Calculated properties

cubic perovskite CdCsF₃ (space group Pm3̄m) ((001) biaxial strain, ε = -1%) was studied in r²SCAN, where its frequency of the lowest Γ-point optical mode (negative values denote imaginary frequencies) equals 83.12 1/cm.
AlScIn₂N₄ (space group Cm) (under uniaxial strain of +2% in the [100] direction) was studied in r2SCAN+rVV10, where its V/N equals 13.9 Å^3/atom.
Within PET-MAD-S 1.6 (machine-learned potential), ZrHf₂Y (space group Pmm2) (under uniaxial strain of +2.4% in the [001] direction) is found to have a frequency of the lowest Γ-point optical mode (negative values denote imaginary frequencies) of 71.25 1/cm.
SnSiO4 (space group Cmmm) was studied in PBE+U, where its average electron effective mass equals 0.26 m0.
Within r²SCAN, Al₅Ga₃N₈ (space group P3m1) (P3m1 ordered phase, 25% dissimilar pairs) (remark: doubtful: it includes the strain energy of another functional's geometry) is found to have a relative energy taking the P3m1 atomic ordering with 38% unlike-species pairs as zero of -0.530 meV atom⁻¹.
Within LDA, La2ZrN2S2 (space group P-6m2) is found to have a V/N of 19.5 Å^3/atom.
Within PET-OMat-S (machine-learned potential), Sn3Si5C4 (space group P3m1) is found to have a ΔHf of 0.53 eV atom⁻¹.
ZrCoBi (space group F-43m) (-1.5% uniaxial strain along [001]) was studied in r2SCAN0, where its calculated minimum direct band gap equals 3.313 eV.
VNb₂N₃ (space group Cm) (under uniaxial strain of +3% in the [001] direction) was studied in PBE, where its maximum first-shell V–neighbour separation r_max equals 2.240 angstrom and its average strain perpendicular to the loading direction equals -0.662 %.
YSc4In3N8 (space group Pm) (+2% biaxial strain in the (001) plane, other dimensions held) was studied in PBEsol, where its average electron effective mass equals 0.34 m0.
MgPb4SSe4 (space group I4mm) (+2.4% biaxial strain in the (110) plane) was studied in PBE, where its V/N equals 29.3 Å^3/atom.
Ga₂AlP₃ (space group I4̄m2) ((001) biaxial strain, ε = +2%) was studied in GW (G0W0@PBE), where its calculated bandgap energy equals 1.94 eV.